Calculated properties

Q: What does r2SCAN meta-GGA give for rhombohedral Rh<sub>2</sub>PtNiAl<sub>4</sub> (#166) ([1-100]–[0001] shear strain: +4.5%)?
A: The lowest optical phonon frequency at Γ (imaginary shown as negative) is 97.84 cm⁻¹.